First-principles data

trigonal O9Sc4V2 in P-3c1; r²SCANh; computed band gap: 1.90 eV
La4AsTe3 in Cmmm; r²SCAN+rVV10; volume per atom: 32.7 Å³ per atom
hexagonal Co4FeTh in P-6m2; r2SCAN meta-GGA; net magnetization: 1.38 μB per atom
monoclinic Ag2CdS3SeSi in Cm; G₀W₀@r²SCAN; minimum direct gap from r²SCAN-based G₀W₀: 2.12 eV; energy of the minimum direct gap above E_g in r²SCAN-based G₀W₀: 0.13 eV